Calculated properties

| crystal | symmetry | functional | calculated bandgap [eV] |
|---|---|---|---|
| SrLa3Cu4O10 | Pm | hybrid DFT (HSE06) | 0.0 |
| K4HgPu3O12 | Im-3m | hybrid DFT (HSE06) | 1.5 |